formula & symmetry & system & theory & result \\
\hline
palmierite-type Nb$_2$Ba$_3$O$_8$ & R-3m & - & PBE & formation energy per atom -2.92 eV/atom \\
Mg2CdBiCl3 & P4/mmm & - & PBE & shear modulus (VRH average) 21.26 GPa; isotropic Young's modulus in the Voigt–Reuss–Hill (VRH) scheme 54.15 GPa; elastic tensor component C$_{11}$ 72.58 GPa; elastic tensor component C$_{12}$ 18.02 GPa; elastic tensor component C$_{13}$ 22.80 GPa; elastic tensor component C$_{33}$ 88.22 GPa \\
MoW$_4$N$_5$ & P-6m2 & ε$_{biax}$ = +0.8% in the (0001) plane & PBEsol & average volume per atom 10.2 Å³ per atom \\
PbSiGe6 & Amm2 & +0.8% uniaxial strain along [010] & PBEsol & strain-induced change in total energy 0.775 meV atom⁻¹; uniaxial normal stress (compression negative) 0.693 GPa \\